Task: estimate the LAK on r2SCAN geometries result for a Zn atom (bonded to 5 O; 3.39 Å from the defect) at an O vacancy holding one H (charge +1; as H on metal; the missing O was bonded to 1 In and 2 Zn; nearest metals Zn at 1.8 Å, In at 2.0 Å, Zn at 2.6 Å, Zn at 3.4 Å and Zn at 3.4 Å) in amorphous phase of In-Ga-Zn-O with 2:1:3 cation stoichiometry (remark: such values missed their lab check; a learned potential made the glass).
Answer: ⁶⁷Zn quadrupole coupling constant (C_Q) 11.3 MHz

Task: estimate the HSE06 on r2SCAN geometries result for a Zn atom (bonded to 4 O; 3.52 Å from the defect) at an O vacancy (charge 0; the missing O was bonded to 4 Zn; nearest metals Zn at 1.3 Å, Zn at 1.7 Å, Zn at 1.8 Å, Zn at 2.9 Å and Zn at 3.5 Å) in amorphous gallium zinc oxide with an atomic Ga:Zn ratio of 1:5 (remark: such values missed their lab check; a learned potential made the glass; the sign means little, as η is near 1).
Answer: ⁶⁷Zn quadrupole coupling constant (C_Q) -12.7 MHz

Q: What does r2SCAN with semicore states give for a Zn atom (bonded to 5 O at 2.01 to 2.26 Å) in amorphous In-Zn oxide (In:Zn = 1:2) (defect-free, quenched sample 7) (remark: such values missed their lab check; a learned potential made the glass)?
A: The ⁶⁷Zn quadrupole coupling constant (C_Q) is 16.5 MHz.

Task: estimate the r2SCAN result for a Zn atom (bonded to 4 O; 3.96 Å from the defect) at an O vacancy (charge 0; the missing O was bonded to 1 In and 2 Zn; nearest metals Zn at 1.6 Å, Zn at 1.7 Å, In at 1.8 Å, Zn at 2.8 Å and In at 3.0 Å) in amorphous phase of In-Ga-Zn-O with 1:1:4 cation stoichiometry (remark: such values missed their lab check; a learned potential made the glass).
Answer: ⁶⁷Zn quadrupole coupling constant (C_Q) -33.2 MHz and EFG tensor asymmetry 0.65

Q: What does r2SCAN give for a Zn atom (bonded to 4 O; 3.49 Å from the defect) at an O vacancy (charge +2; the missing O was bonded to 1 Ga and 3 Zn; nearest metals Ga at 2.2 Å, Zn at 2.7 Å, Zn at 2.8 Å, Zn at 2.8 Å and Zn at 3.1 Å) in amorphous gallium zinc oxide with an atomic Ga:Zn ratio of 1:1 (remark: such values missed their lab check; a learned potential made the glass; includes a lasting rearrangement of the glass)?
A: The ⁶⁷Zn quadrupole coupling constant (C_Q) is 16.4 MHz and the EFG tensor asymmetry is 0.37.

Q: What does LAK on r2SCAN geometries give for a Zn atom (bonded to 4 O; 2.82 Å from the defect) at interstitial H (charge -1; as H on metal; nearest metals Zn at 1.6 Å, Zn at 1.7 Å, Zn at 2.8 Å, Zn at 2.8 Å and Ga at 2.9 Å) in amorphous In-Ga-Zn oxide (In:Ga:Zn = 1:3:6) (remark: such values missed their lab check; a learned potential made the glass; usually not the lowest form at this charge; includes a lasting rearrangement of the glass)?
A: The ⁶⁷Zn quadrupole coupling constant (C_Q) is 26.3 MHz.

Task: estimate the LAK on r2SCAN geometries result for a Zn atom (bonded to 4 O; 3.15 Å from the defect) at an O vacancy (charge +2; the missing O was bonded to 1 Ga and 2 Zn; nearest metals Zn at 2.3 Å, Zn at 2.6 Å, Ga at 2.9 Å, Zn at 3.1 Å and Zn at 3.1 Å) in amorphous Ga-Zn oxide (Ga:Zn = 1:2) (remark: such values missed their lab check; a learned potential made the glass).
Answer: ⁶⁷Zn quadrupole coupling constant (C_Q) 22.7 MHz

Task: estimate the r2SCAN with semicore states result for a Zn atom (bonded to 5 O at 2.01 to 2.18 Å) in amorphous In-Zn oxide (In:Zn = 1:5) (defect-free, quenched sample 4) (remark: such values missed their lab check; a learned potential made the glass).
Answer: ⁶⁷Zn quadrupole coupling constant (C_Q) 16.5 MHz